DFT results

We ran B3LYP-D4/C-PCM with no outer waters on the aqueous [Ag(C2O4)2]³⁻ ion (roughly T-shaped, singlet, ligand bound by 3 carboxyl O; ligand, in any protonation state: oxalate) and found that its zero-point energy is 129.2 kJ/mol and its coordination number of Ag is 3.